DFT results

Task: estimate the r2SCAN shifted to the HSE06 gap result for Sr₂CuSbS₅ (Cmc2₁).
Answer: real part of the refractive index for E ∥ a at 589 nm 2.24, nb(589 nm) 2.23 and real part of the refractive index for E ∥ c at 589 nm 2.57

Task: estimate the r2SCAN shifted to the HSE06 gap result for RbAs2F7 (P1).
Answer: refractive index at 589 nm for light polarized at 52° to b 1.48, refractive index at 589 nm in a direction 16° from the a axis 1.50 and refractive index at 24° from [001] at a wavelength of 589 nm 1.56